DFT results

## Ca1 Ni2 Sb2 in P4/nmm
DFT-r2SCAN results
bare intraband plasma frequency ħω_p: 4.25 eV
lowest bare plasma energy over all polarisations: 3.26 eV
energy of the lowest plasmon mode: 14.91 eV
plasmonic figure of merit −ε′/ε″ at 633 nm: 0.20
solar absorptance αs (opaque): 44 %
light transmittance τv of a 10 nm layer: 45 %

## Bi2 S1 Sc2 Sr2 in I4/mmm
r2SCAN+rVV10 results
Sc 3d orbital occupancy per atom: 2.0
Sc 3d-band center vs. EF (occupied states): -2.55 eV
Bi 6s orbital occupancy per atom: 1.8
Bi 6s-band center vs. EF (occupied states): -11.40 eV
Bi 6p orbital occupancy per atom: 4.5
Bi 6p-band center vs. EF (occupied states): -2.86 eV